Computed values

Formula, Space group, System, Theory, Remark, Result
Sc6AsP2Sb3, "C2/m, #12", ε_biax = -1.5% in the (010) plane, r2SCAN+SOC, -, DOS near EF (about ±0.4 eV) 0.192 states/eV per atom
Pb2RuTaO6, "P4/mmm, #123", -, AM05, -, DOS near EF (about ±0.2 eV) 0.367 states/eV per atom; degree of spin polarisation around EF -22.17 %; largest atomic spin magnetic moment 0.532 μB
MgY2HfO6, "R-3, #148", -, DFT (PBEsol), -, Debye temperature (elastic) 474.0 K
IrCo3, "P-6m2, #187", -, MACE-MPA-0 (machine-learned potential), not the ground state, formation energy 0.05 eV atom⁻¹